First-principles data

crystal, symmetry, system, theory, remark, result
orthorhombic ordered TlGaSe0.5Te1.5, Fmm2, -0.75% axial strain in the [100] direction, GGA-PBEsol, -, lattice constant a 6.610 angstrom; lattice parameter b 11.63 angstrom; lattice constant c 11.78 angstrom; mass density 7.404 g cm⁻³; mean nearest-neighbor separation 2.741 angstrom; minimum distance from Tl to its nearest neighbors 3.305 angstrom
trigonal C5Si3Zr2, P3m1, -, SCAN, -, formation energy per atom -0.15 eV/atom
orthorhombic ordered Sn0.5Si0.5O2, Cmmm, "+1.6% (100) biaxial strain, out-of-plane dimension fixed", DFT-LDA, without LO-TO splitting, top zone-centre optical mode 809 cm-1
trigonal InN3Sc2, P-3m1, biaxially strained by +1% in the (10-10) plane, GGA-PBEsol, -, "hole effective mass (harmonic mean over directions) 0.419 m0; strain energy 3.031 meV per atom; average in-plane normal stress (+ tensile, − compressive) 4.139 GPa"
trigonal O8SiSn2Ti, P3m1, -, rigid-ion Morse (force field), -, volume per atom 24.2 Å³/atom
monoclinic AgGaO4Zn2, P2/m, -, MACE-MPA-0 (machine-learned potential), -, formation energy per atom -1.30 eV/atom
trigonal Ge2InSbSe5, P3m1, -, rVV10, doubtful, hole effective mass (harmonic mean over directions) 0.336 m0
AsInSTe2, -, sheet, GGA-PBE, -, mean nearest-neighbor separation 2.778 angstrom; thickness between the outermost atoms 6.651 angstrom; lattice constant a 4.065 angstrom; avg. NN distance at the As site (3 neighbors) 2.602 angstrom
orthorhombic AuBiCoIn, Pmn2_1, +4.5% [001]/[010] shear strain, MS2, -, DOS within ~0.2 eV of EF 0.528 states/eV per atom
rhombohedral OSr2Te, R-3m, -, GGA-PBE, -, volume per atom 26.5 Å³/atom
hexagonal ordered W0.5Mo0.5SeTe, P-6m2, biaxially strained by +1% in the (0001) plane, DFT-LDA, -, electron effective mass m* 0.46 m0
tetragonal ordered PbZr0.5Ti0.5O3, P4/mmm, -, DFT-LDA, doubtful, electron effective mass m* 0.69 m0